formula	system	functional	remark	reaction energy per F atom for HF(g) → F* + ½ H₂(g), negative if exothermic [eV]
chemisorbed atomic F layer on the Cu(111) surface	5.9 F atoms per nm²	BEEF-vdW on rescaled rev-vdW-DF2 geometries	the same calculation in rev-vdW-DF2 missed its lab check on pure metals	-0.24